First-principles data

Compound	Symmetry	System	experimental value	Functional	Remark	Calculated band gap [eV]
B2 NiTi	Pm-3m	at 16 GPa	NiTi (austenite, Pm-3m) at ambient pressure: band gap = 0 eV (metallic, no gap)	HSE03	-	0.00
rhombohedral GaBiTe₂	R3̄m	-	-	r²SCANh	doubtful	0.53
In4AlP4As	R3m	-	-	CAM-B3LYP	doubtful: the k-mesh, or the interpolation on it, may be too coarse	4.58
tetragonal Ca₄SbS₂Cl	I4/mmm	with the lattice vectors of Ca₄AsS₂Cl	-	HSE06	-	1.80